DFT results

Formula & System & Method & Remark & Stiffness matrix element C11 [GPa] & Stiffness matrix element C12 [GPa] & Stiffness matrix element C13 [GPa] & Stiffness matrix element C33 [GPa] & Stiffness matrix element C44 [GPa] \\
\hline
wurtzite Ga₀.₇₅Sc₀.₂₅N containing 2.08 at.% lanthanum relative to total cations & zero stress, single Ga₃₅Sc₁₂LaN₄₈ SQS, monodomain state & DFT-HSE06 & not checked against measurements & 295 & 136 & 116 & 264 & 80 \\